{"formula": "ZnAgSr2", "sg": "Amm2", "xc": "GGA-PBEsol", "formation energy [eV per atom]": -0.2}
{"formula": "NbSn3S8", "sg": "P-3m1", "xc": "DFT-LDA", "density of states within about 0.4 eV of the Fermi level [states/eV per atom]": 0.305}
{"formula": "In2AgAsS2", "sg": "I-4m2", "case": "at 1 GPa", "xc": "r2SCAN+rVV10", "computed smallest direct gap [eV]": 0.268}
{"formula": "Cd2Mg2STe3", "sg": "Cm", "case": "(001) in-plane biaxial strain of -1.2%", "xc": "r²SCAN", "static dielectric constant": 9}